crystal, system, theory, remark, "infrared intensity (per cell, field normal to the surface) [km/mol]"
"SiO2(101) (α-cristobalite, 4.9 single silanols/nm²)", "band of the Si-O stretch of OH bonded to Si (2 modes per cell) at the reacting site before the step Mg-O-H* + Hf(NMe2)4 → Mg-O-Hf(NMe2)3* + HNMe2 (earlier: MgCp2 binds at O-H and loses Cp as CpH, then H2O replaces the grafted group's Cp with OH, releasing CpH), slab model with a cell area of 1.6 nm²", rev-vdW-DF2, "not checked against measurements; other bonds also changed, which the equation doesn't show", 150